Computed values

intermetallic SrMgZn$_2$ (Pnma, #62) by r²SCAN → imaginary part of the interband dielectric function at 3 eV 6.3, imaginary part of the interband dielectric function at 5 eV 3.1
intermetallic InGaSn$_5$ (P4/mmm, #123) by r²SCAN → imaginary part of the interband dielectric function at 0.5 eV 218, imaginary part of the interband dielectric function at 0.75 eV 112, imaginary part of the interband dielectric function at 1 eV 78, imaginary part of the interband dielectric function at 1.25 eV 57, imaginary part of the interband dielectric function at 1.5 eV 50, imaginary part of the interband dielectric function at 2 eV 25
cesium iridium antimonide CsIr$_2$Sb$_2$ (I4/mmm, #139) by r²SCAN+rVV10 → imaginary part of the interband dielectric function at 3 eV 6.3, imaginary part of the interband dielectric function at 5 eV 5.5
intermetallic Sr$_2$Pd$_4$AuGa$_3$ (P$\bar{4}$m2, #115) by r²SCAN → imaginary part of the interband dielectric function at 0.5 eV 80, imaginary part of the interband dielectric function at 0.75 eV 49, imaginary part of the interband dielectric function at 1 eV 39, imaginary part of the interband dielectric function at 1.25 eV 21, imaginary part of the interband dielectric function at 1.5 eV 17, imaginary part of the interband dielectric function at 2 eV 9.8
LaPdCuGe2 (P4/nmm) by r²SCAN → imaginary part of the interband dielectric function at 3 eV 12, imaginary part of the interband dielectric function at 5 eV 7.3
titanium niobium antimonide Ti$_5$NbSb$_2$ (P$\bar{4}$m2, #115) by r²SCAN → imaginary part of the interband dielectric function at 0.5 eV 74, imaginary part of the interband dielectric function at 0.75 eV 57, imaginary part of the interband dielectric function at 1 eV 41, imaginary part of the interband dielectric function at 1.25 eV 32, imaginary part of the interband dielectric function at 1.5 eV 29, imaginary part of the interband dielectric function at 2 eV 25
intermetallic YPd$_2$Au$_6$ (C2/m, #12) by r²SCAN → imaginary part of the interband dielectric function at 3 eV 12, imaginary part of the interband dielectric function at 5 eV 6.5
intermetallic RuRh (P$\bar{6}$m2, #187) by r²SCAN → imaginary part of the interband dielectric function at 0.5 eV 120, imaginary part of the interband dielectric function at 0.75 eV 131, imaginary part of the interband dielectric function at 1 eV 72, imaginary part of the interband dielectric function at 1.25 eV 58, imaginary part of the interband dielectric function at 1.5 eV 55, imaginary part of the interband dielectric function at 2 eV 48
Cr1 Mg1 Ru2 (P4/mmm) by r²SCAN → imaginary part of the interband dielectric function at 3 eV 27, imaginary part of the interband dielectric function at 5 eV 8.0
intermetallic Sc$_2$MoAg (P4/mmm, #123) by r²SCAN → imaginary part of the interband dielectric function at 0.5 eV 94, imaginary part of the interband dielectric function at 0.75 eV 60, imaginary part of the interband dielectric function at 1 eV 30, imaginary part of the interband dielectric function at 1.25 eV 17, imaginary part of the interband dielectric function at 1.5 eV 15, imaginary part of the interband dielectric function at 2 eV 17
intermetallic Pd$_3$Au$_2$Zn (Cmmm, #65) by r²SCAN → imaginary part of the interband dielectric function at 0.5 eV 15, imaginary part of the interband dielectric function at 0.75 eV 27, imaginary part of the interband dielectric function at 1 eV 30, imaginary part of the interband dielectric function at 1.25 eV 28, imaginary part of the interband dielectric function at 1.5 eV 26, imaginary part of the interband dielectric function at 2 eV 17
intermetallic La$_3$In$_2$Ga (P$\bar{3}$m1, #164) by r²SCAN → imaginary part of the interband dielectric function at 3 eV 9.9, imaginary part of the interband dielectric function at 5 eV 6.0